DFT results

Formula & Symmetry & Case & Method & Result & expt. \\
\hline
metaboric acid & P2$_{1}$, monoclinic & - & r²SCAN & calculated density 2.62 g/cm^3; energy relative to the most stable decomposition products 42 meV atom⁻¹; atomisation energy per atom 5.52 eV atom⁻¹ & HBO2 (cubic, P-43n): density = 2.487 g/cm³ (single crystal) \\
SnGe4Te5 & R3m & temperature: 600, bands: hse06, doping: 19 & Boltzmann transport at a constant relaxation time (r2SCAN's bands fitted to HSE06's, with spin-orbit coupling) & CRTA Seebeck coefficient α at 600 K for 10¹⁹ cm⁻³ electron doping -363 uV/K; conductivity mass of electrons (n = 10¹⁹ cm⁻³, T = 600 K) 0.21 m_e; complexity factor at 600 K under 10¹⁹ cm⁻³ electron doping 8.2; maximum n-type power factor at 600 K (τ = 10 fs) 104.6 μW/(cm K²); doping-optimised n-type power factor along the most favourable axis at 600 K for a 10 fs scattering time 108.0 μW/(cm K²); n-type power factor anisotropy at 600 K (best-axis peak over worst-axis value at the same doping) 1.1 & - \\